First-principles data

Q: What does r2SCAN meta-GGA give for AlPSe4 (space group I-4)?
A: The bulk elastic modulus is 22 GPa.

Q: What does HSE06 hybrid DFT give for ZnGa2As2S (space group No. 44)?
A: The calculated smallest direct band-gap energy Eg,dir is 1.85 eV.